a-InGaZnO$_{4}$ with OH coverage of 6.9 nm⁻², C atom (bonded to 2 O and C) of intact adsorbed acetic acid, at a coverage of 0.86/nm² by r2SCAN+rVV10 (remark: one small patch, and a learned potential made the glass; the surface is metastable, as it has a lower form) => shortest C–O bond length 1.25 Å, longest C–O bond 1.30 Å, carbon–carbon bond length 1.49 Å, height z (z = 0 at the top heavy atom of the adsorbate-free surface) 0.2 Å
amorphous SiO$_{2}$ with 4.1×10¹⁴ OH/cm², reaction BuNH2 → C4H10N* + H* (by N-H scission, opening one of the surface's Si-O bonds; BuNH2 = butylamine), supercell area 1.45 nm², p$_{gas}$ = 10 Pa by transition-state theory on HSE06-D3(BJ)//r2SCAN+rVV10 (remark: r2SCAN+rVV10 missed its lab check on sticking probabilities; one patch of a glass that a learned potential made; the product can fall back, so it assumes a further step that takes 1 s; the slab has a lower form; with estimated vibrations) => log10 of the net rate per site in s⁻¹ at 150 °C, for this reaction in the absence of competing ones -8.8, log10 of the net rate per site in s⁻¹ at 250 °C, for this reaction in the absence of competing ones -8.7, log10 of the net rate per site in s⁻¹ at 350 °C, for this reaction in the absence of competing ones -9.6, log10 of the net rate per site in s⁻¹ at 450 °C, for this reaction in the absence of competing ones -10.3
stepped Si(001)-2x1:H surface, SB steps, no rebonding at the edge, reaction SiH3(g) + H* → SiH4(g) (abstraction by a radical) at a surface Si atom at a step's edge, 4.73 nm² simulation cell by HSE06-D3(BJ)//r2SCAN+rVV10 with a ωB97M-V cluster correction (remark: not checked against measurements) => net reaction energy including product desorption, from separated reactants to separated products -0.58 eV, energy of reaction from isolated reactants to adsorbed products, before any product desorbs -0.87 eV, desorption energy of the gaseous product 0.29 eV
hydroxylated monoclinic ZrO2(-111), with 4.5 bridging OH per nm², inhibitor layer of pyridine (bound by pyridine → pyridine*), 1.33 nm² cell by rev-vdW-DF2//r2SCAN+rVV10 (remark: r2SCAN+rVV10 missed its lab check on layers' densities and losses; this layer may not form) => reaction energy per newly adsorbed molecule as the surface density rises from 0 to 0.8 molecules/nm² -1.05 eV, reaction energy per newly adsorbed molecule as the surface density rises from 0.8 to 1.5 molecules/nm² -1.13 eV, reaction energy per newly adsorbed molecule as the surface density rises from 1.5 to 2.3 molecules/nm² -1.07 eV, reaction energy per newly adsorbed molecule as the surface density rises from 2.3 to 3 molecules/nm² -1.11 eV, reaction energy per newly adsorbed molecule as the surface density rises from 3 to 3.8 molecules/nm² -0.89 eV, reaction energy per newly adsorbed molecule as the surface density rises from 3.8 to 4.5 molecules/nm² -0.49 eV
interstitial hydrogen near the interface of a pseudomorphic Si$_{0.5}$Ge$_{0.5}$ layer on Si(001), in the Si$_{0.5}$Ge$_{0.5}$, 1.4 Å from interface 1, relaxed at charge +1 with bonds to 1 Ge + 1 Si and at charge -1 with bonds to 1 Si by r2SCAN (remark: one site in one model; a metastable level in HSE06; its depth differs with its charge; the same calculation in HSE06 missed its lab check) => Fermi level position above the Si$_{0.5}$Ge$_{0.5}$ VBM where the stable charge state changes between +1 and 0 0.19 eV
free-standing HfO$_{2}$ slab (parent phase: tetragonal P42/nmc, orientation: (001), cation layers: 6), indices for (a, b, c) = (3.6, 3.6, 5.2) Å, substitutional NH on O sites, 2 per 25 Å² on each side by HSE06 on r2SCAN+rVV10 geometries (remark: this method missed its lab check; it may have no barrier to the lower form; sensitive to the arrangement of H; only metastable; the k-mesh can miss a band edge) => ionization energy (IE) from the bulk VBM to the mean vacuum level of the two faces 7.15 eV
SiMe3(NEt2) adsorbed on bare W(110), coverage 0.88 × 10¹⁴ cm⁻², molecular state by r2SCAN+rVV10 (remark: this method missed its lab check) => ΔE$_{ads}$ (negative means binding) -1.18 eV
rock-salt magnesia, Cr substituting for Mg, minimum-energy configuration at every charge state by DD-r2SCAN (remark: not checked against measurements) => relaxation volume in charge state 0 3.2 Å3
periodic (101) heterostructure of rutile-structured TiO$_{2}$ and SiO$_{2}$, repeat unit of 1 + 3 cation layers, cell fully relaxed in P21, parent rutile coordinate system by LDA (remark: the same calculation in PBEsol on the r2SCAN+rVV10 structure missed its lab check) => optical dielectric constant along the a axis 4.56, electronic dielectric constant ε$_{∞}$ along b 4.55, ε$_{∞}$ (E ∥ c) 4.74
Ru(0001) (clean surface), tetrakis(dimethylamido)hafnium adsorbed on a full inhibitor layer of hexanethiol (bound by HexSH → C6H13S* + ½ H2; 5.7 per nm²), 1.57 nm² periodic slab model by r2SCAN+rVV10 (remark: not checked against measurements) => E$_{ads}$ of the molecule (negative = bound) -0.49 eV
metal-ferroelectric-metal stack of (111)-oriented Pca2_1 HfO$_{2}$ and Si-terminated NiSi$_{2}$(111) at zero bias, 6 cation planes thick, fluorite-type NiSi2 strained to fit the film, abrupt single-domain model, polarization counted from cubic fluorite, at the interface that the polarization points toward by r2SCAN+rVV10 (remark: not checked against measurements; the electrode is strained by up to 6.5%) => area-normalised count of contacts from film hafnium to electrode nickel 6.7 per nm², min. contact length (film Hf to electrode Ni) 3.06 Å, mean separation of film Hf and electrode Ni atoms in contact across the interface 3.27 Å
amorphous In-Ga-Zn oxide (In:Ga:Zn = 5:1:6), In atom (bonded to 5 O and 1 H; to 6 O without the defect; 2.08 Å from the defect) at an O vacancy holding one H (charge -1; as H on metal; the missing O was bonded to 3 In; nearest metals In at 1.9 Å, In at 2.2 Å, In at 2.4 Å, In at 2.5 Å and Ga at 3.6 Å) by HSE06 on r2SCAN geometries (remark: such values missed their lab check, which had only other elements; a learned potential made the glass; it may ionize in a larger cell; metals trap two of the electrons, and in HSE06 such forms are almost never as stable as charge +1; includes a lasting rearrangement of the glass) => ¹¹⁵In NMR quadrupolar coupling parameter C_Q 260 MHz
gaseous IrH(chd)⁻, doublet, anion of: (1,3-cyclohexadiene)hydridoiridium by ωB97X-D3(BJ) => Ir Hirshfeld charge -0.20 e, Hirshfeld (stockholder) charge of the terminal H directly attached to the central Ir -0.20 e, Hirshfeld charge on the 1,3-cyclohexadiene ligand -0.60 e, net Hirshfeld spin population at the Ir site 0.80, unpaired spin population on the terminal H of the central Ir from Hirshfeld analysis 0.03, Hirshfeld spin population on the 1,3-cyclohexadiene ligand 0.18
the reaction CH3O* → HCHO* + H* on Mo(111) by harmonic transition-state theory on RPBE//rev-vdW-DF2 => base-10 logarithm of the forward reaction rate constant in s⁻¹ at 200 °C 5.3, base-10 logarithm of the forward reaction rate constant in s⁻¹ at 300 °C 6.5, base-10 logarithm of the forward reaction rate constant in s⁻¹ at 400 °C 7.3, log10 of the backward rate constant in site⁻¹ s⁻¹ at 300 °C and unit coverages 5.6
Y-substituted wurtzite Al$_{0.75}$Sc$_{0.25}$N (12.5% cation-site substitution), stress-free, one Al$_{30}$Sc$_{12}$Y$_{6}$N$_{48}$ SQS, homogeneous ferroelectric reversal along the path through the layered-hexagonal nonpolar reference by r2SCAN+rVV10 (remark: not checked against measurements) => energy barrier for polarization reversal 116.5 meV per formula unit, total energy change on polarization reversal with the dopant configuration frozen 9.5 meV per formula unit
bare RuAl(110), F atom (bonded to Ta, and to Al of the surface) of intact adsorbed TaF5, coverage 1.00 per nm² by PBEsol ΔSCF on r2SCAN+rVV10 geometries (remark: not checked against measurements) => F 1s XPS chemical shift from F in the 1.84 Å F–Ta bond of gas-phase TaF$_{5}$ (work function of the adsorbate-free surface added) -3.89 eV
the gas-phase dissociative electron attachment e⁻ + Sn(OH)(acac) → Sn(OH) + acac⁻, acac: acetylacetonato by B2GP-PLYP-D3(BJ)//ωB97X-D3(BJ) (remark: not checked against measurements) => thermochemical threshold E$_{th}$(0 K) 1.25 eV
amorphous oxide of In and Ga in the atomic ratio 3:1, In atom (neighbours O at 2.09, 2.11, 2.16, 2.17 and 2.58 Å; nearest metal In at 2.90 Å; 3.7 Å from the defect) at an O vacancy holding one H (charge 0; as H on metal; the missing O was bonded to 2 In and 2 Ga; nearest metals Ga at 2.0 Å, In at 2.3 Å, Ga at 2.4 Å, In at 2.4 Å and Ga at 3.4 Å) by LAK on r2SCAN geometries (remark: not checked against measurements; a learned potential made the glass; it may ionize in a larger cell; the isotropic part lacks core polarization; this form is never the stable one in HSE06) => isotropic hyperfine constant A$_{iso}$ of ¹¹⁵In 1236 MHz, ¹¹⁵In HFCC (smallest-magnitude principal component) 1178 MHz, ¹¹⁵In HFCC (intermediate-magnitude principal component) 1181 MHz, principal ¹¹⁵In hyperfine coupling constant of greatest magnitude 1350 MHz
pseudomorphic Zn film on W(100), 2 atomic layers thick by r2SCAN+rVV10 (remark: the slab's magnetism may be an artefact) => Φ 4.55 eV, closest film–substrate contact to W, first film layer 2.74 Å, Bader charge per atom in the first layer -0.08 e, size of the outermost atomic layer's Hirshfeld spin moment, per atom 0.01 μ_B
AlN(10$\bar{1}$0) with one NH$_{2}$ on each surface Al atom and one H on each surface N atom, surface N atom (bonded to 2 H and Al, and to Si of the adsorbate; 0.1 Å above the adsorbate-free surface's top heavy atom) beside the adsorbed product of the step N-H* + SiH2Cl2 → N-SiH2Cl* + HCl, at a coverage of 1.08/nm² by r2SCAN ΔSCF on r2SCAN+rVV10 geometries (remark: its lab check passed, but had no case like this; the product may have lower forms) => N 1s XPS binding energy referred to the vacuum level of the surface before adsorption and calibrated to a single measured peak 403.32 eV, N 1s binding energy shift relative to the substrate peak 2.46 eV, initial-state contribution to the N 1s core-level shift relative to the substrate peak 1.39 eV, core-hole screening contribution to the N 1s BE shift relative to the substrate signal 1.07 eV
a shorted capacitor of wurtzite AlN (0001) between Ta(110) electrodes, 8 cation planes thick, bcc Ta strained to fit the film, abrupt single-domain model by PBEsol on r2SCAN+rVV10 geometries (remark: not checked against measurements) => internal electric field along the film normal (positive along the polarization) 3.1 MV/cm
protonolysis reaction TiCl$_{4}$(g) + HCOOH(g) → Ti(HCOO)Cl$_{3}$(g) + HCl(g) by ωB97X-D3(BJ) => Δ$_{r}$S(298 K, 1 bar) -9.0 J/(mol K), ΔZPE of reaction -11.8 kJ/mol
CH$_{3}$CCH$_{2}$(ads) → CH$_{2}$CCH$_{2}$(ads) + H(ads) on Al-terminated θ-phase CuAl$_{2}$(001) by RPBE//rev-vdW-DF2 (remark: not checked against measurements) => reaction energy with each species adsorbed separately 0.53 eV
MgF$_{2}$ (bulk) (P42/mnm), etch reaction MgF2(s) + 2 HCOOH(g) → Mg(HCOO)2(g) + 2 HF(g) by RPBE//r2SCAN+rVV10 (remark: only r2SCAN+rVV10 has a lab check's verdict) => overall reaction energy, normalized per atom removed 2.42 eV